First-principles data

crystal & space group & system & theory & calculated E$_{gap}$ [eV] & expt. \\
\hline
sphalerite-type CdTe & - & +3% uniaxial strain along [001] & GW (G₀W₀@PBE) & 1.3 & unstrained CdTe (F-43m): band gap 1.44 eV (298 K) \\
rock-salt ZrN & Fm-3m & at 5 GPa & MS2 & 0.0 & ZrN (NaCl type, Fm-3m) at ambient pressure: band gap 0 eV (a metal, no gap) \\
trigonal InScN$_{2}$ & P3m1, trigonal & on the lattice of InAlN2 & hybrid DFT (HSE06) & 3.0 & - \\
cubic KF & Fm-3m, cubic & at 10 GPa & hybrid DFT (HSE06) & 9.5 & KF (rocksalt, Fm-3m) at ambient pressure: band gap 10.7 eV \\